DFT results

MgZr₂In₄Sn (I4/mmm) / r²SCAN / density: 7.33 g/cm³ / energy above competing phases: 110 meV/atom / cohesive energy: 3.50 eV/atom / states at Fermi level: 0.55 per eV per atom
iron(III) tantalate (P2/c) / r2SCAN+rVV10 / largest atomic moment: 3.83 μB / magnetisation: 0.00 T / lead of parallel spins over the best other order: -56 meV per magnetic atom; vs measured: FeTaO4 (P42/mnm): ordered moment = 2.96 μB (for Fe, 77 K)
YScGe (Pnma) / r²SCAN / volume: 23 Å³/atom
rubidium dibromoiodide (Pa3̄) / r2SCAN+rVV10 / energy of formation: -1.1 eV/atom
Y₂Ni₂Ir₂P₃ (I4̄m2) / r²SCAN / bulk modulus: 172 GPa
SrNi₃B₂ (P6/mmm) / r²SCAN / volume: 12 Å³/atom
TlYF₆ (P6̄m2) / HSE / calculated band gap: 3.6 eV
NaMgNbO₄ (Imma) / HSE / calculated band gap: 4.3 eV